Co$_2$RhNi$_3$Mg$_6$ [#71] (biaxially strained by +2% in the (001) plane, cell otherwise fixed) was studied in PET-MAD-S 1.6 (machine-learned potential) (remark: without LO-TO splitting), where its highest zone-center phonon equals 322 cm⁻¹. ScCuSSe [P3m1] was studied in DFT (PBEsol), where its bulk modulus equals 87 GPa. Within PBEsol+SOC, Ca$_2$PtAuP$_2$ [#187] is found to have a density of states within about 0.2 eV of the Fermi level of 0.295 states/eV per atom. BAl3P3Sb [Amm2] was studied in r²SCAN+D3(BJ), where its calculated band gap equals 1.1 eV. Hf2TiS3Se3 [P3m1] was studied in B1WC, where its calculated band gap equals 1.0 eV. Within rVV10, Pb$_4$HgSTe$_4$ [#160] is found to have an electron effective mass of 0.46 electron masses. double perovskite Ba$_2$MgMoO$_6$ was studied in r2SCAN meta-GGA, where its volume equals 13 Å³ per atom. Within TPSS, SrBaNH [#160] is found to have a formation energy of -0.6 eV per atom. zirconium silicate [#119] was studied in HSE06+BSE, where its binding energy of the lowest direct exciton equals 1.605 eV, its energy of the lowest bright exciton equals 4.964 eV and its refractive index at 589 nm with excitons equals 1.618. In the lab, ZrSiO4 (zircon, I41/amd) shows a refractive index of 1.96 (at 589 nm, average over directions). Fe$_4$HfSi$_3$ [#123] (biaxially strained by -1% in the (001) plane) was studied in WC+SOC (remark: doubtful: the average over energy may be far from the value at the Fermi level itself, and can even change the other way), where its density of states within about 0.2 eV of the Fermi level equals 0.334 states/eV per atom. Within DFT-LDA, MgSiF6 [Fm-3m] is found to have a volume of 12 Å³ per atom. Within PET-OMat-S (machine-learned potential), KLi2SbS4 [I-42m] is found to have a volume of 25 Å³ per atom.